{"compound": "LiTlO", "space_group": "R-3m", "method": "DD-RSH-CAM", "calculated band-gap energy [eV]": 2.40}
{"compound": "K₂Mg₂AsP", "space_group": "P4mm", "system": "m/n superlattice, m = 1, n = 1", "method": "DFT (PBEsol)", "incompressibility [GPa]": 31}
{"compound": "Bi₃S₃O₂", "space_group": "I4/mmm", "system": "ε_[100] = -3%, uniaxial", "method": "PET-OMAD-S+D3(BJ) (machine-learned potential)", "remark": "without LO-TO splitting", "highest optical phonon frequency at Γ [cm⁻¹]": 532}
{"compound": "KSrP", "space_group": "F-43m", "method": "DFT-LDA", "calculated minimum direct energy gap [eV]": 1.413}
{"compound": "molybdenum monoarsenide", "space_group": "P-6m2", "system": "same cell size and shape as MoP", "method": "DFT-LDA", "electronic DOS in a window of about ±0.2 eV centered on the Fermi energy [states/eV per atom]": 0.380, "average vF [10⁵ m/s]": 6.318}
{"compound": "CaCrMnP₂", "space_group": "I-4m2", "system": "+3% (100) biaxial strain", "method": "DFT (PBEsol)", "lowest optical phonon frequency at Γ (imaginary shown as negative) [cm⁻¹]": 174.8}
{"compound": "ZnAl2Te4", "space_group": "I-4", "method": "DFT-LDA", "calculated minimum direct energy gap [eV]": 1.666}
{"compound": "ordered Hf₀.₅Zr₁.₅Pd", "space_group": "P4mm", "method": "HSE06 hybrid DFT", "lowest optical phonon frequency at Γ (imaginary shown as negative) [cm⁻¹]": 65.18}
{"compound": "ZrOHI", "space_group": "R-3m", "method": "rVV10", "ΔEf [eV per atom]": -1.80}
{"compound": "NiPtPb₂", "space_group": "P-3m1", "method": "SevenNet-0 (machine-learned potential)", "C44 [GPa]": 34.05, "Poisson's ratio (Hill)": 0.365, "longitudinal sound speed in the polycrystalline material [km/s]": 3.124, "polycrystalline transverse sound velocity [km/s]": 1.441, "Debye temperature from elastic wave velocities [K]": 174.5}
{"compound": "In₃S₂", "space_group": "C2/m", "method": "DFT-LDA", "electronic DOS in a window of about ±0.4 eV centered on the Fermi energy [states/eV per atom]": 0.234}
{"compound": "Pb8SSe3Te4", "space_group": "R-3m", "method": "PET-MAD-S 1.6 (machine-learned potential)", "incompressibility [GPa]": 44}